Computed values

Within HSEsol, rock salt lead selenide (-0.8% biaxial strain in the (001) plane) is found to have a calculated band gap of 0.57 eV. Experiment gives unstrained PbSe (rocksalt, Fm-3m) a band gap of 0.26 eV (direct).

orthorhombic Pt1 Si1 Ti1 (space group Pnma, No. 62) was studied in HSE03, where its calculated band gap equals 0.00 eV.

Within GGA-PBEsol, hexagonal lutetium (space group P63/mmc, No. 194) is found to have a density of states within about 0.2 eV of the Fermi level of 1.577 states/eV per atom, a mean Fermi velocity of 3.353 10⁵ m/s, a Drude plasma energy (mean over directions) of 4.405 eV, a Drude plasma energy (in the basal plane) of 3.732 eV, a Drude plasma energy (along c) of 5.508 eV and a resistivity times mean free path, ρλ (mean over directions) of 9.396 10⁻¹⁶ Ω m².

Within GGA-PBEsol, rhombohedral ordered AlP0.5Sb0.5 (space group R3m, No. 160) is found to have a density of 3.482 g/cm³, a mean distance to the nearest neighbour of 2.466 Å, a lattice constant a of 4.107 Å, a lattice constant c of 40.48 Å and a mean distance from the Sb site to its 4 nearest neighbours of 2.605 Å.